HSE06 on r2SCAN geometries gives an O atom (bonded to 2 In and 2 Zn; 1.71 Å from the defect) at an O vacancy (charge +2; the missing O was bonded to 3 In and 1 Zn; nearest metals In at 1.8 Å, Zn at 2.2 Å, In at 2.4 Å, In at 2.6 Å and Zn at 3.3 Å) in melt-quenched amorphous InGaZnO4 (quench rate 270 K/ps) (remark: such values missed their lab check; a learned potential made the glass; includes a lasting rearrangement of the glass) a quadrupole coupling C_Q of ¹⁷O of 3.29 MHz.